Simulation summary

α-cristobalite SiO2(101) with 4.9 NH2 per nm², etch step (*O)3Si(NH2) + HF(g) + NH3(g) → (*O)2SiF(NH2) + *OH + NH3(g) (HF breaking the Si-O back bond, with NH3 as the proton's relay), simulation box with 1.63 nm² in-plane area
functional: HSE06-D3(BJ)//r²SCAN+rVV10
remark: r2SCAN+rVV10 missed its lab check on barriers; the surface is metastable, as it has a lower form
activation barrier (from the adsorbed state): 1.10 eV
transition-state energy (relative to the separated reactants): -0.15 eV
reverse barrier (from an intermediate): 0.10 eV